Simulation summary

compound	symmetry	system	theory	remark	result
RhLi₂O₂F	P3̄m1, trigonal	-	SevenNet-0 (machine-learned potential)	-	bulk modulus 96 GPa
AuPt₇	Fm3̄m, cubic	-	AM05	-	E_form 0.0 eV atom⁻¹
alpha-Ti	P63/mmc	+1.8% shear strain between [0001] and [11-20]	BEEF-vdW	-	N(E) within ~0.2 eV of EF 1.168 states/eV per atom; average electron speed at the Fermi level 2.596 10⁵ m/s; strain energy 0.859 meV per atom; tangential stress 0.824 GPa
SnAgKF₆	P312, trigonal	-	r2SCAN	without LO-TO splitting	ω_max(Γ) 557 cm-1
Rh₂MgBaN₂	P4/mmm, tetragonal	-	PBEsol	-	lowest Γ-point phonon frequency excluding acoustic modes (imaginary reported as negative) -102.7 cm-1
TiLaP₂	R3̄m, rhombohedral	same cell size and shape as LaScP₂	PBEsol+DMFT	-	largest lasting magnetic moment of any d shell in the paramagnetic regime 0.274 Bohr magnetons; largest instantaneous d-shell magnetic moment 1.564 Bohr magnetons; mass enhancement factor 1.243
TaLuN₂O	Ima2, orthorhombic	-	PBEsol	-	V/N 12 Å³ per atom
YZrO2	P4/mmm	-	OFR2	-	E_form -2.6 eV atom⁻¹
BiSrAs	Cmcm, orthorhombic	-	r2SCAN	doubtful: it includes the strain energy of another functional's geometry	E_form -0.8 eV atom⁻¹
Al₅CuRh₄	P6̄m2, hexagonal	-	MS-PBEl	-	V/N 14 Å³ per atom
ZrNb2WP4	Pmm2	-	OFR2	-	V/N 16 Å³ per atom
AgBa₂NaBr₆	R3, rhombohedral	at 2 GPa	r2SCAN+D3(BJ)-ATM	doubtful	V/N 30 Å³ per atom
BiPb₂Sr	P4/mmm, tetragonal	-	LDA	-	V/N 29 Å³ per atom
Rh2CuPb	Fm-3m	-	HSE06	without LO-TO splitting	ω_max(Γ) 188 cm-1
HgCaI₂	R3̄m, rhombohedral	+4.5% (112̄0) biaxial strain, out-of-plane dimension fixed	r2SCAN	-	average nearest-neighbor distance 3.452 Å; shortest bond length from Ca to its first coordination sphere 3.153 Å; longest Ca bond length in the first coordination shell 3.194 Å
TiLuSbO₆	P312, trigonal	-	vdW-DF2	-	polycrystalline shear modulus in the Voigt-Reuss-Hill approximation 73.66 GPa; E_VRH 188.6 GPa; C11 271.7 GPa; C12 118.7 GPa; C13 92.55 GPa
Ni₄PdPt	F4̄3m, cubic	-	PBEsol	-	ρ_calc 12.46 g/cm³; average nearest-neighbor distance 2.462 Å; unit cell dimension a 6.588 Å; average of the 16 shortest interatomic distances from the Pt site 2.761 Å
ZnCdK₂F₆	Fm3̄m, cubic	-	r2SCAN	doubtful	mh* (harmonic average over directions) 1.066 m₀
SnGaCa₂	P4/mmm, tetragonal	-	PBEsol	-	E_form -0.6 eV atom⁻¹
InScN₂	R3m, rhombohedral	-	vdW-DF-cx	-	mh* (harmonic average over directions) 0.916 m₀; polycrystalline shear modulus in the Voigt-Reuss-Hill approximation 41.81 GPa; E_VRH 113.6 GPa; C11 218.1 GPa; C12 110.1 GPa
Sr4Sb2O	I4mm	-	PBEsol	-	mh* (harmonic average over directions) 0.268 m₀; polycrystalline shear modulus in the Voigt-Reuss-Hill approximation 27.33 GPa; E_VRH 67.43 GPa; C11 92.36 GPa; C12 21.99 GPa
LiNbO3-type ZnGeO3	R3c	-	MACE-MPA-0+D3(BJ) (machine-learned potential)	-	V/N 10 Å³ per atom
ZrGe5Ta2C2	I4/mmm	-	r2SCAN+SOC	-	N(E) within ~0.4 eV of EF 0.667 states/eV per atom
GaPd₂Sc	P6₃/mmc, hexagonal	-	PBEsol	-	bulk modulus 137 GPa
CuPd₂Ti	I4/mmm, tetragonal	-	HISS+SOC	-	N(E) within ~0.2 eV of EF 0.382 states/eV per atom; average electron speed at the Fermi level 5.179 10⁵ m/s
W₂TaC₂	Immm, orthorhombic	-	OFR2	-	V/N 12 Å³ per atom
Co₃Ba₂S₅	Cmmm, orthorhombic	-	optB88-vdW	not the ground state; doubtful	magnetic moment 0.6 μB per atom
InMg₇	Fm3̄m, cubic	-	r2SCAN+D3(BJ)+SOC	-	N(E) within ~0.2 eV of EF 0.391 states/eV per atom
Ga₃B₂NAs₄	R3m, rhombohedral	-	r2SCAN+SOC	-	N(E) within ~0.2 eV of EF 0.053 states/eV per atom
Cs2ScInTe4	C2	-	DD-RSH-CAM	-	computed minimum vertical band gap 3.372 eV
ZnMnLa₆N₂	I4/mmm, tetragonal	biaxially strained by -1.2% in the (110) plane	r2SCAN	-	magnetic moment 0.2 μB per atom
SnCaSeTe	Pmm2, orthorhombic	-	PBEsol	-	E_form -1.1 eV atom⁻¹